DFT results

| Crystal | Case | Theory | Remark | C_Q(²H) [MHz] | Quadrupolar asymmetry |
|---|---|---|---|---|---|
| amorphous In-Ga-Zn oxide (In:Ga:Zn = 1:4:1) | H atom (of a hydroxyl; nearest O at 0.969 and 2.36 Å; its O has Ga at 2.02 Å (which has 5 O), In at 2.17 Å (6 O), Zn at 2.23 Å (4 O)) at interstitial H (charge -1; as a hydroxyl; nearest metals Ga at 2.5 Å, Zn at 2.7 Å, In at 2.7 Å, Ga at 3.0 Å and In at 3.0 Å) | LAK on r²SCAN geometries | such values missed their lab check, which had only other elements; a learned potential made the glass; it may ionize in a larger cell; metals trap two of the electrons, and in HSE06 such forms are almost never as stable as charge +1; includes a lasting rearrangement of the glass | 0.290 | 0.01 |
| amorphous gallium zinc oxide with an atomic Ga:Zn ratio of 1:2 | H atom (neighbours Ga at 1.54 Å (which has 3 O); nearest O at 2.77 and 2.82 Å) at an O vacancy holding one H (charge -1; as H on metal; the missing O was bonded to 3 Ga; nearest metals Ga at 1.5 Å, Ga at 1.9 Å, Ga at 2.0 Å, Zn at 2.5 Å and Zn at 3.4 Å) | HSE06 on r²SCAN geometries | such values missed their lab check, which had only other elements; a learned potential made the glass; it may ionize in a larger cell; metals trap two of the electrons, and in HSE06 such forms are almost never as stable as charge +1 | 0.079 | 0.01 |
| amorphous phase of In-Ga-Zn-O with 3:2:1 cation stoichiometry | H atom (neighbours In at 1.77 Å (which has 5 O), Ga at 1.87 Å (4 O); nearest O at 2.42 and 2.43 Å; H at 2.13 Å) at an O vacancy holding two H (charge 0; as two H on metals; the missing O was bonded to 3 In and 1 Ga; nearest metals In at 2.1 Å, Ga at 2.2 Å, In at 2.4 Å, In at 2.4 Å and Ga at 3.7 Å) | r2SCAN meta-GGA | such values missed their lab check, which had only other elements; a learned potential made the glass | 0.073 | 0.10 |
| amorphous In-Ga oxide (In:Ga = 1:1) | H atom (neighbours In at 1.82 Å (which has 4 O), In at 2.10 Å (4 O); nearest O at 2.61 and 2.71 Å) at an O vacancy holding one H (charge +1; as H on metal; the missing O was bonded to 3 In and 1 Ga; nearest metals In at 2.0 Å, In at 2.1 Å, Ga at 2.4 Å, In at 2.6 Å and In at 3.8 Å) | r2SCAN meta-GGA | such values missed their lab check, which had only other elements; a learned potential made the glass | 0.051 | 0.35 |